First-principles data

Task: estimate the r2SCAN+rVV10 result for a surface Si atom (bonded to 3 Si, and to Cl of the adsorbate; 1.6 Å below the adsorbate-free surface's top heavy atom) beside reacted HfCl4 (split into Cl3FHf (with F from the slab, on F) and Cl (on Si)) on Si(111), with one F on each top Si atom (coverage 0.87 per nm²) (remark: an idealized termination; other products may be lower).
Answer: shortest bond length Si-Si 2.33 Å, longest bond length Si-Si 2.36 Å and bond length Si-Cl (to the adsorbate) 2.08 Å